Computed values

We ran r2SCAN+rVV10 on Rb6OBr2 (Fm-3m) and found that its crystallographic density Dx is 2.99 g/cm³, its energy above the lowest-energy combination of other phases is 141 meV/atom and its E_coh is 2.33 eV per atom.